Simulation summary

| Compound | Case | Functional | Remark | Isotropic hyperfine parameter A_iso of ¹⁴N [MHz] | Axial part b of the ¹⁴N hyperfine interaction (A∥ = a_iso + 2b) [MHz] | ¹⁴N quadrupole coupling constant e²qQ/h [MHz] | Asymmetry parameter of the electric-field-gradient (EFG) tensor | Atomic spin population (Voronoi partitioning) [electrons] | PAW-sphere s spin population of the atom [electrons] |
|---|---|---|---|---|---|---|---|---|---|
| β-Si3N4 | native N interstitial, charge -2, spin 1/2, about C1 symmetry, nucleus: N with 3 Si at 1.70 to 1.83 Å, 2.3 Å from the atom with the most spin | HSE | this charge is never the stable one | 6.45 | 5.07 | -2.10 | 0.23 | 0.088 | 0.003 |